{"compound": "amorphous In2O3", "system": "O atom (bonded to 3 In; 3.09 Å from the defect) at interstitial H (charge +1; as a hydroxyl; nearest metals In at 2.6 Å, In at 2.6 Å, In at 2.9 Å, In at 3.0 Å and In at 3.2 Å)", "method": "DFT (r2SCAN)", "remark": "such values missed their lab check; a learned potential made the glass", "¹⁷O C_Q [MHz]": -2.42, "ηQ": 0.59}
{"compound": "initially bare anatase TiO2(101), after replacing 2.6 O per nm² by S", "system": "reaction O(surface) + H2S(g) → S(surface) + H2O(g), A = 1.16 nm² per surface cell", "method": "RPBE//r2SCAN+rVV10", "remark": "not checked against measurements", "average reaction energy from zero to this coverage [eV]": 0.38, "interval-averaged reaction energy (coverage from 1.7/nm² to the current coverage) [eV]": 0.38}
{"compound": "NbN", "space_group": "P-6m2", "system": "Mo migration by the vacancy mechanism, on Nb's site, paired with a vacancy of Nb", "method": "optB86b-vdW on r2SCAN geometries", "remark": "not checked against measurements; activation energies built on it missed their lab check", "Em along [001] [eV]": 3.23, "upper limit on the migration energy for diffusion in all three dimensions [eV]": 3.49, "highest saddle-point energy for solute jumps, relative to the most stable solute–vacancy pair [eV]": 1.68}
{"compound": "polar orthorhombic (Pca21) ZrO2 with Ce on 6.25% of the cation sites", "system": "clamped to the polar phase's (001) plane at -2% biaxial strain, in its own lowest orientation, one quasi-random Zr30Ce2O64 cell", "method": "DFT (r2SCAN)", "remark": "not checked against measurements", "min(apc, bpc, cpc) [Å]": 4.997, "second-longest pseudocubic lattice parameter [Å]": 5.199, "longest cell edge in the pseudocubic setting [Å]": 5.326}
{"compound": "4H-SiC", "space_group": "P63mc", "system": "Nb on Si's site, on the 2a site with 4 C neighbours at a mean 1.88 Å, with the pure elements as reservoirs", "method": "hybrid DFT (HSE06)", "remark": "a hybrid suits this metal reservoir poorly; not checked against measurements", "ΔHf (EF = E_VBM + Eg/2) [eV]": 2.73, "lowest-formation-energy charge state at midgap [e]": 1, "defect formation energy of the +1 charge state for EF at the valence band edge [eV]": 1.16, "defect formation energy of the 0 charge state for EF at the valence band edge [eV]": 3.25, "defect formation energy of the -1 charge state for EF at the valence band edge [eV]": 6.03}
{"compound": "pristine TiN(100) after an uptake of 11.2 F atoms nm⁻²", "system": "recoil ejection of F from the surface, F recoil perpendicular to and away from the surface, outermost site, 1 F–Ti surface bond, cell area 0.71 nm², 0 K", "method": "DFT (r2SCAN)", "remark": "not checked against measurements", "unrelaxed binding energy of F (cost of removal as a neutral atom, all atoms fixed) [eV]": 5.57}
{"compound": "Ru_ad on free-standing ML h-BN", "method": "r2SCAN+rVV10", "remark": "not checked against measurements", "binding energy of the free neutral atom to the sheet (positive if bound) [eV]": 0.89}
{"compound": "β-Si3N4", "space_group": "P63/m", "system": "In on Si's site, charge -1, no free-carrier scattering, 1e20 defects/cm³", "method": "r2SCAN + T-matrix and Boltzmann transport", "remark": "this method missed its lab check on dopants that give free carriers; the defect's scattering is probably a little low; may not be converged in the phonon mesh; this method makes the pure crystal's conductivity far too high", "in-plane (⊥ c) lattice thermal conductivity at 300 K [W/(m·K)]": 49.8, "c-axis lattice thermal conductivity κL at 300 K [W/(m·K)]": 89.4}
{"compound": "a-In–Ga–Zn–O with cation ratio In:Ga:Zn = 2:1:3", "system": "O atom (bonded to 1 In and 3 Zn; 2.96 Å from the defect) at interstitial H (charge +1; as a hydroxyl; nearest metals Zn at 2.3 Å, Zn at 2.3 Å, Zn at 2.7 Å, Zn at 2.7 Å and Ga at 2.8 Å)", "method": "LAK on r2SCAN geometries", "remark": "such values missed their lab check; a learned potential made the glass", "¹⁷O C_Q [MHz]": 2.49}
{"compound": "bare Si(100) slab with p(2×2) dimer buckling", "system": "surface Si atom (bonded to 3 Si, and to N of the adsorbate; 0.2 Å below the adsorbate-free surface's top heavy atom) beside intact adsorbed SiMe3(NHSiMe3), surface concentration Γ = 0.85 nm⁻²", "method": "r2SCAN on r2SCAN+rVV10 geometries", "remark": "at best metastable, as a reacted form is lower", "net Bader charge of the silicon atom in the ground state [e]": 0.27, "final-state partial charge on Si from Bader analysis, including the charge of the core hole [e]": -0.54}
{"compound": "Ca-Hf co-doped wurtzite Al0.75Sc0.25N with 2.08% Ca and 2.08% Hf on the cation sites", "system": "stress-free, single Al34Sc12HfCaN48 special quasirandom structure, collective polarization reversal through the hexagonal-BN-like intermediate", "method": "r2SCAN+rVV10", "remark": "not checked against measurements", "barrier height for polarization switching [meV per formula unit]": 116.3, "ΔE between final and initial polarization states, E_final − E_initial, with dopants kept on their original sites [meV per formula unit]": 10.2, "switched charge density along c divided by two (Ps) [μC/cm2]": 114.4}
{"compound": "bare NiAl(110)", "system": "N atom (in C6H18N3Si; bonded to 2 C and Si, and to Al of the surface; one of 2 alike) of reacted SiH(NMe2)3 (split into C6H18N3Si (on Al and Ni) and H (on Ni)), coverage 1.08 per nm²", "method": "RPBE ΔSCF on r2SCAN+rVV10 geometries", "remark": "not checked against measurements; other products may be lower; the hole is probably overscreened in this small cell", "N 1s core-electron binding energy shift (ΔCEBE) from N attached to 2 C and one Si in gaseous (Me2N)3SiH, with the substrate's pre-adsorption work function φ added [eV]": 0.23}
{"compound": "amorphous SiO2 with 4.1 OH per nm²", "system": "reaction O-[C8H11O2Si]* + MoO2Cl2 → O-MoOCl2(O[C8H11O2Si])* at a full inhibitor layer of trimethoxy(phenyl)silane (bound by SiPh(OMe)3 + H* → SiC8H11O2* + CH4O; 2.1 per nm²), less one molecule per cell,, 1.45 nm² cell, gas at 10 Pa", "method": "transition-state theory on optB88-vdW//r2SCAN+rVV10", "remark": "not checked against measurements; one patch of a glass that a learned potential made; the reference layer relaxed to a lower form; the slab has a lower form; with estimated vibrations", "base-10 logarithm of the unimolecular rate constant from the adsorbed state in s⁻¹ at 400 °C": -1.2}
{"compound": "process AlH3(AsH3)(g) + e⁻ → AlH2(AsH3)(g) + H⁺(g) + 2e⁻", "method": "PBE0-D3(BJ)//ωB97X-D3(BJ)", "remark": "not checked against measurements", "Eth (thermochemical, 0 K) [eV]": 17.01}
{"compound": "Ru(0001) surface with a 1/4 ML p(2×2) oxygen adlayer in hcp hollow sites", "system": "Si atom (bonded to 4 Cl) of intact adsorbed SiCl4, surface concentration Γ = 0.99 nm⁻²", "method": "r2SCAN ΔSCF on r2SCAN+rVV10 geometries", "remark": "its lab check passed, but had no case like this; at best metastable, as a reacted form is lower", "Si 2p3/2 XPS peak position on a Fermi-referenced binding-energy scale calibrated with one measured line [eV]": 103.43}
{"compound": "bare (111) face of iridium", "system": "H2 adsorbed, slab cell with a surface area of 1.02 nm²", "method": "transition-state theory on r2SCAN+rVV10", "log10 of the attempt frequency for molecular desorption in s⁻¹ at 250 °C": 11.0, "150 °C rate constant for desorption as the intact molecule, as log10(k/s⁻¹)": 11.4, "250 °C rate constant for desorption as the intact molecule, as log10(k/s⁻¹)": 11.3, "350 °C rate constant for desorption as the intact molecule, as log10(k/s⁻¹)": 11.3, "450 °C rate constant for desorption as the intact molecule, as log10(k/s⁻¹)": 11.2}
{"compound": "formation of the Al(CF3)Cl⁺/Cl⁻ ion pair (cation rearranged) in electron collisions with free Al(CF3)Cl2 molecules", "method": "B2GP-PLYP-D3(BJ)//ωB97X-D3(BJ)", "remark": "not checked against measurements", "Eth (thermochemical, 0 K) [eV]": 7.80}
{"compound": "the reaction CH2NC* → CH2* + CN* on Al/Co-terminated CoAl(110)", "method": "harmonic transition-state theory on optB88-vdW//rev-vdW-DF2", "remark": "the same calculation in rev-vdW-DF2 missed its lab check on barriers; the program warned about an electronic state; the barrier may be far too high, as the path may not begin at the reactant's lowest pose", "lg(k_fwd/s⁻¹) at 200 °C": 5.2, "lg(k_fwd/s⁻¹) at 300 °C": 6.4, "lg(k_fwd/s⁻¹) at 400 °C": 7.3, "log10 kb (s⁻¹ per site, unit coverages) at 300 °C": 2.8}
{"compound": "reaction Al(CH3CH(CH2)CH3)2(Cp)* → Al(CH3CH(CH2)CH3)(Cp)* + CH3CH(CH2)CH3* on Al-terminated γ-TiAl(110)", "method": "RPBE//rev-vdW-DF2", "remark": "the saddle has no imaginary mode on a rigid slab", "transition-state energy relative to the gas-phase reactant [eV]": 0.90}
{"compound": "Σ9 (771)/(-5-57)[1-10] asymmetric tilt grain boundary in diamond-cubic Ge", "method": "hybrid DFT (HSE06)", "remark": "not checked against measurements; a lower structure may exist", "grain boundary energy [J/m2]": 0.433}
{"compound": "In substituted at the Ta position in non-crystalline TaN", "system": "unweighted average over sites", "method": "DFT (r2SCAN)", "remark": "a learned potential made the glass", "QTAIM charge of In [e]": 0.98, "Bader volume of In [Å^3]": 14.4, "In magnetic moment [μ_B]": 0.0, "nearest-neighbour distance from In [Å]": 2.16}
{"compound": "TiSi2", "space_group": "Fddd", "system": "free-standing 0.64 nm thick (001) film, with a the shortest axis and c the longest, 3 atomic layers", "method": "RPBE on rescaled r2SCAN geometries", "remark": "not checked against measurements", "formation energy per atom relative to the parent bulk crystal at 0 K [eV per atom]": 0.491, "effective surface energy γ_eff at 0 K (excess energy per nominal area) [J/m2]": 1.76}
{"compound": "vapor-phase AlH(NH2) splitting into neutral AlH and NH2 fragments", "method": "B2GP-PLYP-D3(BJ)//ωB97X-D3(BJ)", "remark": "not checked against measurements", "BDE(0 K) [eV]": 3.10}
{"compound": "a single Ru adatom on two layers of pseudomorphic Cu on Rh(111)", "method": "DFT-PBEsol", "remark": "the added element's arrangement is assumed", "nearest Cu neighbor distance in the transition-state geometry of the most favorable hop [Å]": 2.36, "zTS − z_top(clean) for the lowest-barrier hop [Å]": 1.59, "q_Bader at the saddle point of the easiest hop [e]": -0.04, "Hirshfeld spin moment (absolute value) of the diffusing adatom at the top of the lowest hopping barrier [μ_B]": 1.96}